rev-vdW-DF2//r²SCAN+rVV10 predicts that benzotriazole adsorbed on amorphous SiO2 with 4.1 F per nm² (coverage 0.69 per nm², intact) (remark: not checked against measurements; one small patch, and a learned potential made the glass; the surface is metastable, as it has a lower form) has an adsorption energy (negative if bound) of -0.72 eV.

r²SCAN+rVV10 predicts that atomic H on the unpassivated (001) facet of m-HfO₂ (coverage of 0.95 nm⁻²) (remark: not checked against measurements; the surface is metastable, as it has a lower form) has an adsorption energy (negative if bound) of -1.60 eV and an adsorption energy (against half a free H2 molecule) of 0.74 eV.